ScPtZn intermetallic [Cmcm, no. 63], (001) facet, top layer Zn, then ScPt and, on the other side, top layer ScPt, then Zn; DFT (r2SCAN); average surface energy 1.51 J/m²; mean tensile surface stress averaged over in-plane directions 1.5 N/m